compound; symmetry; functional; result
La2NiAu2; C2/m; r²SCAN; "reflectance (450 nm) 53 %; reflectance (550 nm) 54 %; reflectance (633 nm) 56 %; reflectance (650 nm) 56 %"
SrMg3Ag2; No. 12; r²SCAN; "interband ε2 (3 eV) 3.9; interband ε2 (5 eV) 1.8"
LiMnBr4; P2/m; r2SCAN+U+rVV10; states at the Fermi level 0.16 per eV per atom
Hf5NbMn6; Immm; r²SCAN; "states at Fermi level with spin-orbit coupling 0.88 per eV per atom; cohesive energy with spin-orbit coupling 4.68 eV/atom"
W2FeNi6; No. 12; r²SCAN; net moment 0.00 μB per atom
ZrTi5; No. 65; r²SCAN; "plasma frequency 3.92 eV; rms Fermi velocity 2.86 ×10⁵ m/s; resistivity times mean free path 9.66 ×10⁻¹⁶ Ω m²; lowest plasma frequency 3.65 eV; highest plasma frequency 4.04 eV; resistivity times mean free path along best axis 8.75 ×10⁻¹⁶ Ω m²"
Sr5Cr2N6; No. 15; r²SCAN; net moment 0.00 μB per atom
Y2AgAu4Ga3; No. 115; r²SCAN; density 10.7 g/cm³